Simulation summary

Crystal & Space group & Method & Result \\
\hline
monoclinic bismuth arsenide BiAs$_2$ & C2/m & r²SCAN+rVV10 & exfoliation energy 30.9 meV/Å²; exfoliation energy 151 meV/atom; layer ionisation energy 4.02 eV \\
monoclinic iron vanadium telluride Fe$_2$VTe$_3$ & P2$_1$/m & r²SCAN+rVV10 & exfoliation energy 19.9 meV/Å²; exfoliation energy 71 meV/atom; layer work function 4.65 eV; layer thickness between outermost nuclei 3.73 Å; layer spacing in the crystal 6.85 Å \\
Te2Se & Pnnm & r²SCAN+rVV10 & exfoliation energy 20.7 meV/Å²; exfoliation energy 138 meV/atom; exfoliation energy from a better stacking 25.6 meV/Å² \\
orthorhombic calcium magnesium nitride Ca$_4$MgN & Cmcm & r²SCAN+rVV10 & exfoliation energy 60.0 meV/Å²; exfoliation energy 182 meV/atom; exfoliation energy from a better stacking 64.6 meV/Å²; layer states at Fermi level 0.47 per eV per atom; layer work function 3.01 eV \\
monoclinic CaInI$_2$Br & P2$_1$/m & r²SCAN+rVV10 & exfoliation energy 11.2 meV/Å²; exfoliation energy 61 meV/atom; exfoliation energy without relaxing the layer 14.3 meV/Å² \\
monoclinic C$_8$H$_8$CuN$_4$NaO$_2$Se$_4$ & P2$_1$/c & r²SCAN+rVV10 & exfoliation energy 26.8 meV/Å²; exfoliation energy 44 meV/atom; layer ionisation energy 4.78 eV; layer electron affinity 3.92 eV \\
YCuMnTe3 & Cmcm & r²SCAN+rVV10 & exfoliation energy 17.2 meV/Å²; exfoliation energy 67 meV/atom; layer ionisation energy 4.71 eV; layer electron affinity 4.30 eV \\
C13H9ClCu2N4 & P-1 & r²SCAN+rVV10 & exfoliation energy 14.5 meV/Å²; exfoliation energy 40 meV/atom; layer step in vacuum level 0.09 eV; layer thickness between outermost nuclei 3.03 Å \\
triclinic NbP$_2$S$_6$ & P1 & r²SCAN+rVV10 & exfoliation energy 16.5 meV/Å²; exfoliation energy 58 meV/atom; layer ionisation energy 5.71 eV; layer electron affinity 5.05 eV \\
triclinic AgSnH$_2$F$_8$ & P$\bar{1}$ & r²SCAN+rVV10 & exfoliation energy 16.0 meV/Å²; exfoliation energy 43 meV/atom; layer ionisation energy 9.44 eV \\
monoclinic SnTeS$_4$ & P2/m & r²SCAN+rVV10 & exfoliation energy 16.6 meV/Å²; exfoliation energy 67 meV/atom; exfoliation energy from a better stacking 16.9 meV/Å² \\
monoclinic titanium molybdenum telluride Ti$_2$MoTe$_6$ & C2/m & r²SCAN+rVV10 & exfoliation energy 20.8 meV/Å²; exfoliation energy 82 meV/atom; exfoliation energy from a better stacking 22.0 meV/Å²; layer states at Fermi level 0.35 per eV per atom; layer work function 4.96 eV \\
hexagonal Mg$_3$Si$_2$O$_5$(OH)$_4$ & P6$_3$cm & r²SCAN+rVV10 & exfoliation energy 36.7 meV/Å²; exfoliation energy 50 meV/atom; exfoliation energy without relaxing the layer 49.1 meV/Å²; layer step in vacuum level 3.76 eV; layer thickness between outermost nuclei 5.25 Å \\
monoclinic TaNi$_2$Te$_2$S & P2$_1$/m & r²SCAN+rVV10 & exfoliation energy 22.4 meV/Å²; exfoliation energy 71 meV/atom; layer states at Fermi level 0.51 per eV per atom; layer work function 4.83 eV; layer thickness between outermost nuclei 3.92 Å \\
CuTeBr & P21/c & r²SCAN+rVV10 & exfoliation energy 16.1 meV/Å²; exfoliation energy 66 meV/atom; layer ionisation energy 6.31 eV \\
rhombohedral titanium sulfide TiS$_2$ & R$\bar{3}$m & r²SCAN+rVV10 & exfoliation energy 13.1 meV/Å²; exfoliation energy 44 meV/atom; exfoliation energy from a better stacking 21.1 meV/Å²; layer ionisation energy 6.08 eV \\
monoclinic cobalt palladium selenide CoPdSe$_4$ & P2/m & r²SCAN+rVV10 & exfoliation energy 38.5 meV/Å²; exfoliation energy 147 meV/atom; exfoliation energy without relaxing the layer 49.7 meV/Å²; layer states at Fermi level 0.39 per eV per atom; layer work function 5.72 eV \\
GeNbTe & P4/nmm & r²SCAN+rVV10 & exfoliation energy 26.3 meV/Å²; exfoliation energy 57 meV/atom; layer states at Fermi level 0.46 per eV per atom; layer work function 4.48 eV; layer thickness between outermost nuclei 6.78 Å \\
CoVSe3 & Ama2 & r²SCAN+rVV10 & exfoliation energy 13.0 meV/Å²; exfoliation energy 27 meV/atom; exfoliation energy from a better stacking 23.8 meV/Å²; layer ionisation energy 5.50 eV \\
C6H8Li2O4 & P-1 & r²SCAN+rVV10 & exfoliation energy 8.6 meV/Å²; exfoliation energy 6 meV/atom; layer ionisation energy 6.12 eV; layer electron affinity 0.55 eV; layer thickness between outermost nuclei 10.28 Å \\
orthorhombic Sr$_3$CaRh intermetallic & C222$_1$ & r²SCAN+rVV10 & exfoliation energy 48.1 meV/Å²; exfoliation energy 273 meV/atom; layer states at Fermi level 0.72 per eV per atom; layer work function 2.62 eV; layer thickness between outermost nuclei 4.72 Å \\
monoclinic iron palladium telluride FePd$_2$Te$_6$ & C2/m & r²SCAN+rVV10 & exfoliation energy 35.4 meV/Å²; exfoliation energy 163 meV/atom; layer states at Fermi level 0.20 per eV per atom; layer band overlap 0.37 eV; layer work function 4.75 eV \\
orthorhombic GeSbS & Pnna & r²SCAN+rVV10 & exfoliation energy 14.4 meV/Å²; exfoliation energy 66 meV/atom; exfoliation energy from a better stacking 15.2 meV/Å²; layer ionisation energy 5.91 eV \\
Sr2RhSi & R3m & r²SCAN+rVV10 & exfoliation energy 52.0 meV/Å²; exfoliation energy 195 meV/atom; layer states at Fermi level 0.96 per eV per atom; layer work function 3.03 eV; layer net moment 0.52 μB per formula unit \\
monoclinic PtGeS$_4$ & C2/m & r²SCAN+rVV10 & exfoliation energy 19.8 meV/Å²; exfoliation energy 69 meV/atom; layer ionisation energy 6.39 eV \\
rhombohedral Tl$_2$TiTeO$_6$ & R3 & r²SCAN+rVV10 & exfoliation energy 16.9 meV/Å²; exfoliation energy 40 meV/atom; layer ionisation energy 5.90 eV; layer electron affinity 3.45 eV \\
orthorhombic palladium telluride PdTe$_2$ & Cmc2$_1$ & r²SCAN+rVV10 & exfoliation energy 32.7 meV/Å²; exfoliation energy 152 meV/atom; layer ionisation energy 4.73 eV \\
orthorhombic Sr$_3$AsO & Cmcm & r²SCAN+rVV10 & exfoliation energy 68.6 meV/Å²; exfoliation energy 164 meV/atom; layer states at Fermi level 0.72 per eV per atom; layer work function 3.55 eV; layer thickness between outermost nuclei 8.15 Å \\
monoclinic C$_4$H$_6$CdN$_8$S$_2$ & P2$_1$/c & r²SCAN+rVV10 & exfoliation energy 17.2 meV/Å²; exfoliation energy 17 meV/atom; layer ionisation energy 5.00 eV; layer electron affinity 1.49 eV \\
monoclinic chromium rhodium telluride CrRhTe$_4$ & P2/m & r²SCAN+rVV10 & exfoliation energy 29.4 meV/Å²; exfoliation energy 128 meV/atom; exfoliation energy without relaxing the layer 42.4 meV/Å²; layer states at Fermi level 0.40 per eV per atom; layer work function 5.26 eV \\
monoclinic gadolinium rhodium bromide GdRhBr$_6$ & C2 & r²SCAN+rVV10 & exfoliation energy 12.6 meV/Å²; exfoliation energy 61 meV/atom; layer ionisation energy 6.98 eV; layer electron affinity 4.85 eV \\
triclinic HgV$_2$O$_2$F$_8$ & P$\bar{1}$ & r²SCAN+rVV10 & exfoliation energy 16.7 meV/Å²; exfoliation energy 32 meV/atom; layer ionisation energy 9.95 eV; layer electron affinity 6.52 eV \\